Simulation summary

| Crystal | Symmetry | measured | Theory | Result |
|---|---|---|---|---|
| KTaO₂(OH)₂ | Ama2 | - | r2SCAN | density 5.48 g/cm³; energy above competing phases 21 meV/atom; cohesive energy 5.31 eV/atom |
| inverse perovskite strontium lithium hydride | - | density = 2.877 g/cm³ (perovskite, X-ray powder diffraction) | r2SCAN+rVV10 | density 3.00 g/cm³; energy above competing phases -27 meV/atom; cohesive energy 2.75 eV/atom |
| GaIBr2Cl2 | P2/c | - | rev-vdW-DF2 | density 3.51 g/cm³; energy above competing phases 64 meV/atom |
| HfTe | P-6m2 | - | r2SCAN+D4 | density 10.93 g/cm³; energy above competing phases 23 meV/atom; states at Fermi level 0.09 per eV per atom |
| Dion–Jacobson rubidium calcium tantalate | - | - | r2SCAN | density 6.27 g/cm³; energy above competing phases 38 meV/atom; cohesive energy 6.72 eV/atom |
| CuGaGe₂P₄ | I4̄ | - | r2SCAN | density 4.32 g/cm³; energy above competing phases -13 meV/atom; cohesive energy 3.75 eV/atom |
| silver bismuth tin sulfide (AgBiSnS₃) | Cmc2₁ | - | r2SCAN | density 5.37 g/cm³; cohesive energy 3.20 eV/atom |
| Ga₃O₃(PO₄) | R3m | density = 4.807 g/cm³ (single crystal, 293 K, X-ray density, single-crystal XRD) | r2SCAN | density 4.81 g/cm³; energy above competing phases -2 meV/atom; cohesive energy 5.10 eV/atom |
| Lu(BF₄)F₂ | P4̄m2 | - | r2SCAN | density 4.36 g/cm³; energy above competing phases 106 meV/atom; cohesive energy 5.59 eV/atom |
| barium monoxide (BaO) | F4̄3m | BaO (Fm-3m): density = 5.992 g/cm³, cohesive energy = 983 kJ/mol, or 5.09 eV per atom (298.15 K, enthalpy of atomisation at 298 K) | r2SCAN | density 4.90 g/cm³; energy above competing phases 95 meV/atom; cohesive energy 5.10 eV/atom |
| CaMn2N2 | P-3m1 | - | r2SCAN+rVV10 | density 4.74 g/cm³; cohesive energy 4.53 eV/atom |
| cesium tin oxide (Cs₂Sn₂O₃) | R3m | Cs2Sn2O3 (orthorhombic, Pnma): density = 4.84 g/cm³ | r2SCAN+rVV10 | density 4.91 g/cm³; energy above competing phases 21 meV/atom; cohesive energy 4.04 eV/atom |
| barium bromide (BaBr₂) | Pbcm | BaBr2 (Pnma): density = 4781 kg/m³ (297 K), cohesive energy = 4.04 eV per atom (heats of formation) | r2SCAN+rVV10 | density 4.53 g/cm³; energy above competing phases 50 meV/atom; cohesive energy 4.24 eV/atom |
| HoNiSb | F-43m | - | r2SCAN | density 9.23 g/cm³; energy above competing phases -109 meV/atom |
| cesium gold chloride (Cs₂Au₂Cl₅) | P1̄ | - | rev-vdW-DF2 | density 4.75 g/cm³; states at Fermi level 0.054 per eV per atom |
| KScTe2 | R3m | - | r2SCAN+rVV10 | density 4.38 g/cm³; energy above competing phases 13 meV/atom; cohesive energy 4.01 eV/atom |